Task: estimate the r²SCAN result for In3NP2 in P3m1.
Answer: single-crystal elastic constant C44 30.59 GPa, Poisson's ratio (Voigt–Reuss–Hill average) 0.311, Vickers hardness (empirical model) 5.200 GPa, polycrystalline longitudinal elastic wave velocity v_l 4.889 km s⁻¹, transverse acoustic velocity v_T in polycrystalline form 2.562 km s⁻¹ and Θ_D (elastic) 303.7 K